Calculated properties

LAK with a full core hole on r2SCAN geometries gives an O atom (neighbours Ga at 1.93 Å (which has 4 O), In at 2.11 Å (5 O), In at 2.20 Å (5 O)) in amorphous InGaZnO4 (cooled at 3 K/ps) (defect-free, quenched sample 6, 1 eV broadening, energy scale calibrated to ZnO's measured peak) (remark: such values missed their lab check; a learned potential made the glass) an oxygen K-edge photoabsorption onset (defined by σ reaching 0.25 Mb) of 531.27 eV, a centroid energy of the O K-edge absorption spectrum between 528 and 548 eV of 538.47 eV, an energy position of peak 1 of 5 in the O K-edge X-ray absorption near-edge structure of 532.6 eV, a position of the 2nd of 5 oxygen K-edge absorption peaks of 535.1 eV, an O K-edge XANES peak position (peak 3 of 5) of 537.8 eV and a location of the 4th of 5 maxima in the O K-edge absorption cross-section of 539.5 eV.